With PBEsol, we obtain for rock-salt LaP a K$_{0}$ of 78 GPa. In experiments on it, the bulk modulus is 67 GPa.

Calculations on AuCu3-type YSn$_{3}$ (Pm-3m, #221) with PET-MAD-S 1.6 (machine-learned potential) yield a K$_{0}$ of 56 GPa.